Computed values

[r²SCAN] CaYCuSe3 [P21/m, No. 11]: mean electron mass = 0.50 electron masses
[r²SCAN+rVV10] PtSnO4 [C2/m]: mean electron mass = 3.10 electron masses
[r²SCAN+rVV10] CaAu2GeSe4 [I222, No. 23]: mean electron mass = 0.44 electron masses
[r²SCAN+U] SrTiVO5 [C2/c]: mean electron mass = 1.30 electron masses
[r²SCAN+U] Mn2O(PO4) [Pnma, No. 62]: mean electron mass = 6.10 electron masses
[r²SCAN] phase III anhydrous sodium sulfate: mean electron mass = 0.53 electron masses
[r²SCAN+rVV10] CH3Cl [Cmc21, No. 36]: mean electron mass = 0.94 electron masses
[r²SCAN+rVV10] rubidium lead tribromide [Cmcm, No. 63]: mean electron mass = 0.60 electron masses
[r²SCAN+rVV10] CaSn2S4 [Ama2, No. 40]: mean electron mass = 0.49 electron masses
[r²SCAN] CaCuGe2O6 [C2/c, No. 15]: mean electron mass = 6.30 electron masses
[r²SCAN+rVV10] K2Hg3Br8 [C2/m, No. 12]: mean electron mass = 0.54 electron masses
[r²SCAN+rVV10] Cs4CuAgP2 [C2/m, No. 12]: mean electron mass = 0.40 electron masses